Simulation summary

Al₂Ga₂P₃Sb (Amm2), arsenic substituting for antimony, 1 of 4 replaced | r2SCAN meta-GGA | cell parameter a: 3.962 Å | cell parameter along the b axis: 7.942 Å | unit-cell edge length c: 11.20 Å | average distance from the impurity site to the 4 nearest atoms: 2.417 Å | per-atom volume change ΔV/V0: -1.723 %